First-principles data

m-HfO2, Ca dopant on a Hf site paired with a Ti dopant on a Hf site, charge -1, spin 1/2, about C1 symmetry, nucleus: O with 3 Hf at 2.15 to 2.18 Å and 1 O at 2.16 Å, with the most spin by DD-PBE0 on HSE06 geometries (remark: this charge is never the stable one) → ¹⁷O isotropic hyperfine coupling constant -67.3 MHz, ¹⁷O anisotropic HFCC A_aniso (A∥ = A_iso + 2A_aniso) -91.2 MHz, ¹⁷O CQ -8.65 MHz, Voronoi spin population of the atom 0.563 electrons